Relaxed structures from a DFT study of Ga on Si's site at the C core of the 90° Shockley partial in SiC (F-43m)

They can include metastable forms and reference structures, such as a clean host or a free molecule. Learned potentials proposed many of the starting structures, and made any amorphous part.

The defect in the dipole's cell (C288GaSi287, charge -1), relaxed in r2SCAN:
576
Lattice="15.0888 -15.1411 0.0158 16.9147 15.1411 -0.0209 0 0 12.3218" pbc="T T T"
C 8.443 -7.879 0.014
C 15.646 -5.363 0.004
C 20.93 -5.382 0.005
Si 22.703 -4.785 0.022
Si 6.6 -4.691 0.01
Si 17.434 -4.733 0.002
C 22.756 -2.902 0.024
C 27.849 -2.922 0.009
C 6.524 -2.799 0.005
C 17.54 -2.845 0
Si 2.874 -2.194 0.011
Si 14.034 -2.198 0.001
C 2.615 -0.306 0.032
C 14.291 -0.315 0.003
Si 0.81 0.322 0.003
Si 6.049 0.363 0.015
C 16.269 2.211 0.001
C 27.296 2.156 0.016
Si 18.073 2.841 -0.004
Si 29.053 2.828 -0.002
Si 12.823 2.897 -0.001
C 18.153 4.734 0.001
C 23.551 4.681 0.021
C 12.867 4.762 0.005
Si 25.35 5.326 -0.002
Si 14.631 5.376 0.002
Si 19.956 5.352 -0.001
C 9.341 7.24 -0.004
C 14.637 7.253 0.005
C 19.967 7.255 0.002
Si 11.106 7.85 0.019
Si 16.403 7.886 -0.001
Si 21.756 7.896 0.007
C 11.084 9.711 0.047
C 16.364 9.774 -0.004
C 21.729 9.799 -0.001
Si 12.83 10.353 0.006
Si 18.128 10.409 -0.008
C 18.031 12.299 -0.015
Si 14.472 12.906 -0.017
Si 10.913 0.5 0.137
Si 23.563 2.744 0.062
Si 24.528 -2.327 0.175
C 25.063 -0.514 0.618
Si 8.812 0.505 1.164
C 26.597 -0.5 1.321
C 9.409 -2.731 1.447
C 13.063 -12.935 1.55
C 14.741 -10.405 1.547
C 20.032 -10.366 1.529
Si 11.13 -9.806 1.549
Si 16.507 -9.77 1.546
C 11.131 -7.886 1.545
C 16.493 -7.884 1.544
C 21.777 -7.883 1.537
Si 12.929 -7.254 1.546
Si 23.548 -7.295 1.549
Si 18.263 -7.25 1.543
C 12.967 -5.352 1.546
C 18.294 -5.369 1.542
C 7.55 -5.295 1.546
Si 20.07 -4.752 1.544
Si 9.367 -4.661 1.506
Si 14.773 -4.729 1.545
C 20.152 -2.869 1.539
C 14.88 -2.837 1.547
Si 11.338 -2.152 1.525
Si 16.699 -2.204 1.538
C 22.174 -0.382 1.487
C 16.936 -0.318 1.526
Si 18.764 0.312 1.496
Si 30.176 0.312 1.512
C 3.262 2.23 1.532
C 13.644 2.219 1.541
C 18.959 2.199 1.527
C 8.447 2.319 1.464
Si 26.271 2.721 1.55
Si 15.422 2.849 1.541
Si 20.8 2.802 1.527
Si 4.982 2.905 1.515
Si 10.199 2.946 1.523
C 15.495 4.736 1.542
C 20.848 4.709 1.54
C 26.245 4.665 1.536
C 10.22 4.794 1.537
Si 6.697 5.402 1.506
Si 11.99 5.379 1.543
Si 17.277 5.367 1.54
C 17.291 7.259 1.541
C 22.667 7.254 1.547
Si 13.75 7.871 1.547
Si 19.073 7.89 1.539
C 13.716 9.746 1.549
C 19.041 9.788 1.535
Si 15.464 10.394 1.536
Si 20.82 10.434 1.535
C 15.373 12.279 1.525
Si 17.11 12.93 1.523
C 16.89 14.821 1.519
Si 14.818 -12.295 1.551
Si 7.545 -7.232 1.556
C 23.544 -5.448 1.559
Si 25.295 -4.843 1.626
C 3.823 -2.809 1.556
Si 21.928 -2.27 1.553
Si 26.969 -2.334 1.558
Si 5.609 -2.142 1.567
C 5.336 -0.254 1.612
C 11.756 -0.299 1.588
Si 3.48 0.345 1.563
Si 13.5 0.328 1.558
Si 22.658 5.324 1.559
C 11.99 7.24 1.556
C 25.268 -3.004 1.718
C 24.384 2.103 1.67
Si 23.925 0.232 1.871
C 9.091 -0.276 2.891
Si 8.6 -2.103 3.02
C 29.282 -0.338 3.011
Si 21.345 0.27 3.018
Si 27.403 0.263 2.964
Si 7.577 2.947 3.013
C 7.58 4.801 3.041
C 15.72 -12.925 3.089
Si 17.466 -12.285 3.092
C 12.053 -10.422 3.087
C 17.397 -10.401 3.086
Si 13.834 -9.783 3.086
Si 19.15 -9.759 3.08
C 8.443 -7.883 3.094
C 13.825 -7.886 3.084
C 19.133 -7.888 3.081
Si 15.608 -7.256 3.084
Si 20.897 -7.274 3.079
Si 10.236 -7.232 3.082
C 15.647 -5.366 3.083
C 20.905 -5.417 3.084
C 10.257 -5.301 3.069
Si 22.672 -4.846 3.091
Si 12.081 -4.704 3.085
Si 17.434 -4.734 3.082
Si 6.652 -4.637 3.092
C 22.678 -3.022 3.089
C 27.852 -2.908 3.105
C 12.165 -2.805 3.095
C 17.537 -2.848 3.079
C 6.645 -2.666 3.09
Si 2.866 -2.195 3.088
Si 14.025 -2.191 3.089
Si 19.329 -2.222 3.076
C 2.624 -0.304 3.087
C 14.296 -0.308 3.111
C 19.548 -0.335 3.055
Si 0.823 0.324 3.07
Si 10.863 0.346 3.09
Si 16.105 0.323 3.085
C 11.012 2.237 3.058
C 16.283 2.211 3.077
C 21.658 2.157 3.096
C 27.249 2.162 3.064
C 5.822 2.353 3.067
Si 18.089 2.84 3.072
Si 29.035 2.817 3.06
Si 12.787 2.854 3.075
C 12.846 4.734 3.083
C 18.159 4.735 3.077
C 23.546 4.682 3.126
Si 25.352 5.324 3.084
Si 9.343 5.398 3.072
Si 14.619 5.362 3.081
Si 19.96 5.356 3.08
C 14.63 7.243 3.085
C 9.34 7.25 3.082
C 19.977 7.265 3.078
Si 11.11 7.844 3.102
Si 16.397 7.882 3.08
Si 21.773 7.904 3.083
C 11.094 9.693 3.13
C 16.36 9.769 3.077
C 21.762 9.832 3.074
Si 12.829 10.355 3.095
Si 18.124 10.406 3.073
C 18.026 12.296 3.064
Si 14.466 12.916 3.057
Si 6.013 0.503 3.214
Si 23.538 2.754 3.189
Si 24.36 -2.35 3.269
C 23.847 -0.519 3.733
Si 8.105 0.511 4.248
C 22.305 -0.504 4.404
C 26.736 -0.384 4.547
C 8.437 2.321 4.548
C 13.044 -12.938 4.621
Si 14.81 -12.3 4.626
C 14.736 -10.409 4.627
C 20.03 -10.363 4.629
Si 11.148 -9.783 4.629
Si 16.504 -9.774 4.626
C 11.141 -7.872 4.621
C 16.49 -7.887 4.624
C 21.779 -7.881 4.62
Si 18.26 -7.254 4.621
Si 23.548 -7.284 4.637
Si 7.543 -7.233 4.636
Si 12.935 -7.249 4.623
C 12.973 -5.352 4.62
C 18.289 -5.376 4.623
C 23.546 -5.432 4.644
C 7.549 -5.298 4.631
Si 20.063 -4.766 4.622
Si 9.364 -4.663 4.622
Si 14.776 -4.73 4.623
C 20.138 -2.894 4.62
C 3.806 -2.828 4.621
C 14.886 -2.841 4.623
C 9.402 -2.733 4.617
Si 21.91 -2.328 4.612
Si 26.96 -2.274 4.633
Si 11.295 -2.154 4.649
Si 16.701 -2.204 4.62
Si 5.574 -2.143 4.627
C 16.939 -0.319 4.62
Si 3.417 0.337 4.646
Si 13.435 0.339 4.646
Si 18.745 0.316 4.603
Si 30.153 0.309 4.571
C 3.255 2.23 4.622
C 13.632 2.22 4.618
C 18.946 2.205 4.616
Si 15.419 2.846 4.614
Si 20.779 2.818 4.624
Si 26.34 2.804 4.636
Si 4.978 2.911 4.619
Si 10.193 2.901 4.597
C 15.492 4.734 4.62
C 20.84 4.721 4.625
C 26.281 4.711 4.62
C 10.216 4.766 4.608
Si 6.699 5.401 4.592
Si 11.985 5.368 4.625
Si 17.277 5.364 4.618
C 11.988 7.232 4.638
C 17.29 7.256 4.619
C 22.664 7.262 4.628
Si 13.749 7.865 4.627
Si 19.071 7.886 4.619
C 13.718 9.738 4.628
C 19.037 9.781 4.612
Si 15.463 10.395 4.616
Si 20.814 10.425 4.611
C 15.371 12.285 4.603
Si 17.11 12.932 4.602
C 16.89 14.824 4.584
Si 25.304 -4.83 4.683
C 25.281 -2.983 4.739
C 5.162 -0.28 4.681
C 11.573 -0.269 4.693
C 24.559 2.142 4.729
Si 22.651 5.338 4.65
Si 24.988 0.258 4.955
C 7.824 -0.282 5.959
C 10.272 -5.326 6.149
Si 8.319 -2.136 6.092
C 19.633 -0.339 6.103
C 29.362 -0.341 6.126
Si 21.518 0.263 6.054
Si 27.566 0.265 6.082
C 21.689 2.158 6.139
C 5.874 2.258 6.143
Si 7.587 2.934 6.101
C 7.579 4.79 6.127
Si 9.345 5.386 6.147
C 18.031 12.299 6.146
Si 14.471 12.907 6.144
C 15.71 -12.926 6.17
Si 17.458 -12.284 6.171
C 12.056 -10.414 6.17
C 17.395 -10.397 6.167
Si 13.835 -9.779 6.169
Si 19.148 -9.742 6.161
C 8.443 -7.878 6.176
C 13.825 -7.882 6.166
C 19.138 -7.869 6.162
Si 15.608 -7.254 6.165
Si 20.908 -7.254 6.161
Si 10.24 -7.241 6.164
C 15.646 -5.363 6.165
C 20.929 -5.383 6.166
Si 22.702 -4.786 6.183
Si 6.6 -4.691 6.17
Si 12.09 -4.715 6.161
Si 17.434 -4.733 6.163
C 22.756 -2.904 6.185
C 27.847 -2.92 6.169
C 6.524 -2.799 6.165
C 12.195 -2.823 6.16
C 17.54 -2.845 6.161
Si 2.874 -2.194 6.171
Si 14.034 -2.198 6.162
Si 19.341 -2.219 6.154
C 2.615 -0.306 6.192
C 14.291 -0.315 6.162
Si 0.809 0.322 6.165
Si 16.091 0.323 6.15
Si 6.049 0.363 6.176
C 16.268 2.211 6.154
C 27.279 2.158 6.161
C 11.07 2.346 6.152
Si 23.56 2.748 6.232
Si 18.071 2.841 6.151
Si 29.044 2.828 6.152
Si 12.823 2.897 6.159
C 18.152 4.734 6.159
C 23.55 4.685 6.188
C 12.867 4.762 6.165
Si 25.35 5.329 6.168
Si 14.631 5.376 6.163
Si 19.955 5.353 6.167
C 9.341 7.24 6.157
C 14.637 7.253 6.167
C 19.967 7.256 6.16
Si 11.106 7.85 6.18
Si 16.403 7.887 6.16
Si 21.756 7.896 6.164
C 11.084 9.711 6.209
C 16.364 9.774 6.157
C 21.729 9.799 6.152
Si 12.829 10.353 6.167
Si 18.128 10.409 6.153
Si 24.528 -2.329 6.331
Si 10.913 0.5 6.298
C 25.058 -0.519 6.76
Si 8.813 0.505 7.325
C 26.592 -0.499 7.476
C 9.411 -2.728 7.608
C 8.448 2.319 7.625
C 13.054 -12.935 7.707
Si 14.813 -12.296 7.71
C 14.739 -10.406 7.708
C 20.031 -10.366 7.69
Si 11.124 -9.807 7.712
Si 16.505 -9.771 7.707
C 11.132 -7.884 7.706
C 16.492 -7.884 7.705
C 21.777 -7.883 7.698
Si 12.929 -7.254 7.707
Si 23.548 -7.294 7.71
Si 7.545 -7.224 7.719
Si 18.263 -7.25 7.703
C 12.967 -5.351 7.707
C 18.294 -5.369 7.703
C 23.544 -5.448 7.72
C 7.551 -5.288 7.706
Si 20.07 -4.751 7.705
Si 9.368 -4.657 7.668
Si 14.772 -4.73 7.706
C 20.153 -2.87 7.7
C 3.824 -2.809 7.715
C 14.878 -2.837 7.707
Si 21.931 -2.265 7.715
Si 26.966 -2.331 7.716
Si 11.339 -2.15 7.686
Si 16.696 -2.205 7.699
Si 5.61 -2.141 7.728
C 22.178 -0.38 7.652
C 11.756 -0.299 7.748
C 16.93 -0.32 7.685
Si 3.479 0.345 7.724
Si 13.5 0.328 7.718
Si 18.757 0.311 7.659
Si 30.171 0.312 7.672
C 24.435 2.073 7.745
C 3.261 2.23 7.693
C 13.644 2.219 7.7
C 18.936 2.199 7.678
Si 26.253 2.714 7.707
Si 15.423 2.848 7.7
Si 20.778 2.796 7.699
Si 4.982 2.905 7.676
Si 10.2 2.946 7.684
C 15.495 4.736 7.702
C 20.847 4.711 7.701
C 26.244 4.668 7.699
C 10.22 4.794 7.698
Si 22.661 5.346 7.733
Si 6.697 5.402 7.667
Si 11.991 5.379 7.705
Si 17.278 5.366 7.701
C 11.99 7.241 7.717
C 17.292 7.259 7.701
C 22.663 7.275 7.698
Si 13.75 7.871 7.708
Si 19.074 7.89 7.7
C 13.716 9.747 7.71
C 19.042 9.789 7.696
Si 15.464 10.394 7.697
Si 20.821 10.434 7.694
C 15.372 12.279 7.685
Si 17.109 12.931 7.684
C 16.887 14.822 7.679
Si 25.294 -4.839 7.788
C 5.336 -0.254 7.773
C 25.266 -3.001 7.879
Si 23.935 0.254 8.021
C 9.092 -0.275 9.053
Si 27.396 0.265 9.128
C 15.717 -12.926 9.249
C 12.051 -10.423 9.248
C 17.396 -10.401 9.246
Si 13.831 -9.784 9.247
Si 19.15 -9.759 9.24
C 13.824 -7.887 9.245
C 19.133 -7.888 9.242
Si 15.607 -7.257 9.245
Si 20.897 -7.273 9.24
Si 10.238 -7.223 9.243
C 15.646 -5.367 9.244
C 20.906 -5.417 9.245
C 10.262 -5.294 9.23
Si 12.082 -4.701 9.246
Si 17.432 -4.736 9.243
C 17.533 -2.852 9.24
Si 2.866 -2.196 9.249
Si 19.324 -2.225 9.237
Si 8.601 -2.101 9.181
C 2.623 -0.305 9.247
C 19.533 -0.349 9.215
C 29.279 -0.338 9.172
Si 0.821 0.324 9.231
Si 16.103 0.323 9.246
Si 21.325 0.272 9.176
C 21.543 2.122 9.248
C 11.014 2.237 9.219
C 16.278 2.21 9.238
C 27.244 2.161 9.227
C 5.822 2.353 9.228
Si 18.083 2.838 9.233
Si 29.026 2.816 9.221
Si 7.578 2.948 9.174
Si 12.789 2.853 9.236
C 12.847 4.733 9.244
C 18.159 4.734 9.238
C 7.58 4.801 9.202
Si 25.341 5.343 9.244
Si 9.343 5.399 9.233
Si 14.621 5.361 9.242
Si 19.963 5.355 9.241
C 14.63 7.243 9.246
C 9.34 7.251 9.243
C 19.978 7.266 9.239
Si 16.399 7.881 9.241
Si 21.774 7.911 9.244
C 16.361 9.769 9.237
C 21.762 9.838 9.235
Si 18.125 10.406 9.234
C 18.026 12.296 9.225
Si 14.465 12.916 9.217
Si 17.464 -12.285 9.252
C 8.454 -7.862 9.255
Si 22.673 -4.843 9.253
Si 6.652 -4.633 9.253
C 22.68 -3.019 9.25
C 27.851 -2.907 9.264
C 12.166 -2.803 9.256
C 6.646 -2.663 9.251
Si 14.025 -2.191 9.25
C 14.294 -0.308 9.272
Si 10.864 0.347 9.251
C 23.549 4.8 9.279
Si 11.109 7.845 9.263
C 11.093 9.696 9.291
Si 12.828 10.357 9.256
Si 24.36 -2.34 9.431
Si 6.013 0.503 9.375
Ga 23.523 2.765 9.374
C 23.853 -0.51 9.896
Si 8.105 0.511 10.409
C 22.306 -0.5 10.561
C 26.741 -0.389 10.716
Si 30.152 0.309 10.731
C 8.438 2.321 10.709
C 16.89 14.824 10.744
C 13.042 -12.939 10.783
Si 14.808 -12.301 10.787
C 14.736 -10.409 10.788
C 20.03 -10.363 10.79
Si 11.144 -9.785 10.788
Si 16.503 -9.774 10.787
C 11.142 -7.872 10.782
C 16.49 -7.887 10.785
C 21.779 -7.881 10.781
Si 18.26 -7.254 10.782
Si 23.549 -7.283 10.798
Si 7.543 -7.227 10.795
Si 12.934 -7.249 10.784
C 12.973 -5.351 10.781
C 18.289 -5.376 10.784
C 23.547 -5.43 10.806
C 7.55 -5.292 10.793
Si 20.063 -4.765 10.783
Si 25.303 -4.826 10.845
Si 9.365 -4.66 10.782
Si 14.776 -4.73 10.784
C 20.138 -2.894 10.781
C 3.806 -2.828 10.784
C 14.885 -2.842 10.784
C 9.403 -2.731 10.779
Si 21.911 -2.323 10.771
Si 26.963 -2.273 10.796
Si 11.295 -2.153 10.811
Si 16.699 -2.205 10.781
Si 5.574 -2.142 10.788
C 5.161 -0.28 10.842
C 16.934 -0.321 10.782
Si 3.417 0.336 10.806
Si 13.435 0.339 10.808
Si 18.739 0.315 10.762
C 3.254 2.23 10.782
C 13.633 2.22 10.781
C 18.926 2.204 10.786
Si 15.421 2.845 10.778
Si 20.763 2.81 10.771
Si 26.341 2.795 10.814
Si 4.978 2.911 10.779
Si 10.194 2.901 10.758
C 15.493 4.733 10.782
C 20.841 4.72 10.785
C 26.279 4.71 10.779
C 10.216 4.766 10.769
Si 6.699 5.401 10.753
Si 11.985 5.368 10.786
Si 17.278 5.363 10.779
Si 22.655 5.355 10.796
C 11.989 7.233 10.799
C 17.29 7.255 10.78
C 22.659 7.281 10.799
Si 13.75 7.865 10.788
Si 19.073 7.885 10.779
C 13.718 9.739 10.789
C 19.037 9.781 10.774
Si 15.464 10.395 10.776
Si 20.815 10.425 10.774
C 15.371 12.284 10.763
Si 17.11 12.932 10.762
C 25.282 -2.978 10.903
C 11.574 -0.269 10.854
C 24.624 2.103 10.996
Si 24.997 0.257 11.134
C 7.824 -0.282 12.12
Si 21.519 0.264 12.203
Si 27.573 0.263 12.247
C 15.711 -12.926 12.33
Si 17.458 -12.284 12.332
C 12.058 -10.414 12.331
C 17.396 -10.397 12.328
Si 13.836 -9.778 12.33
Si 19.148 -9.742 12.322
C 13.825 -7.882 12.327
C 19.138 -7.869 12.323
Si 15.609 -7.254 12.326
Si 20.908 -7.254 12.322
Si 10.24 -7.242 12.322
C 10.272 -5.326 12.31
Si 12.09 -4.716 12.321
C 12.195 -2.823 12.321
Si 19.34 -2.219 12.312
Si 8.319 -2.136 12.253
C 19.634 -0.339 12.262
C 29.367 -0.343 12.289
Si 16.092 0.323 12.313
C 21.691 2.157 12.294
C 5.874 2.258 12.304
C 11.07 2.346 12.313
Si 7.587 2.934 12.261
C 7.579 4.79 12.287
Si 9.345 5.386 12.307
